Calculated properties

C6H14Cl2N2O2Zn (P-1) | r2SCAN + SOC | spin-splitting energy ΔE (VB): 0.00 meV | VB spin-splitting coefficient α: 0.00 eV Å | conduction-band spin splitting: 0.00 meV | conduction-band spin-splitting coefficient α: 0.00 eV Å
(C4H8N10)Cl2·2H2O (P-1) | r2SCAN + SOC | spin-splitting energy ΔE (VB): 0.00 meV | VB spin-splitting coefficient α: 0.00 eV Å | conduction-band spin splitting: 0.00 meV | conduction-band spin-splitting coefficient α: 0.00 eV Å
C8H20AgBiI5N (P-1) | r2SCAN + SOC | spin-splitting energy ΔE (VB): 0.00 meV | VB spin-splitting coefficient α: 0.00 eV Å | conduction-band spin splitting: 0.00 meV | conduction-band spin-splitting coefficient α: 0.00 eV Å
Tl2LaBiSe4 (P2/m) | r2SCAN + SOC | spin-splitting energy ΔE (VB): 0.00 meV | VB spin-splitting coefficient α: 0.00 eV Å | conduction-band spin splitting: 0.00 meV | conduction-band spin-splitting coefficient α: 0.00 eV Å
TeO3 (Pnma) | r2SCAN + SOC | spin-splitting energy ΔE (VB): 0.00 meV | VB spin-splitting coefficient α: 0.00 eV Å | conduction-band spin splitting: 0.00 meV | conduction-band spin-splitting coefficient α: 0.00 eV Å
FrLi2H3 (Cmcm) | r2SCAN + SOC | spin-splitting energy ΔE (VB): 0.00 meV | VB spin-splitting coefficient α: 0.00 eV Å | conduction-band spin splitting: 0.00 meV | conduction-band spin-splitting coefficient α: 0.00 eV Å
FePtAs6 (C2/m) | r2SCAN + SOC | spin-splitting energy ΔE (VB): 0.00 meV | VB spin-splitting coefficient α: 0.00 eV Å | conduction-band spin splitting: 0.00 meV | conduction-band spin-splitting coefficient α: 0.00 eV Å
CsNbS6 (Cc) | r2SCAN + SOC | spin-splitting energy ΔE (VB): 23 meV | conduction-band spin splitting: 9 meV
TlLa2NpO8 (P2/m) | r2SCAN + SOC | spin-splitting energy ΔE (VB): 0.00 meV | VB spin-splitting coefficient α: 0.00 eV Å | conduction-band spin splitting: 0.00 meV | conduction-band spin-splitting coefficient α: 0.00 eV Å
FrS2AtO8 (C2/m) | r2SCAN + SOC | spin-splitting energy ΔE (VB): 0.00 meV | VB spin-splitting coefficient α: 0.00 eV Å | conduction-band spin splitting: 0.00 meV | conduction-band spin-splitting coefficient α: 0.00 eV Å
ScNb(PO4)2(SO4) (Cc) | r2SCAN + SOC | spin-splitting energy ΔE (VB): 0.00 meV | conduction-band spin splitting: 0.00 meV
C6H16Br2GeP2 (C2/c) | r2SCAN + SOC | spin-splitting energy ΔE (VB): 0.00 meV | VB spin-splitting coefficient α: 0.00 eV Å | conduction-band spin splitting: 0.00 meV | conduction-band spin-splitting coefficient α: 0.00 eV Å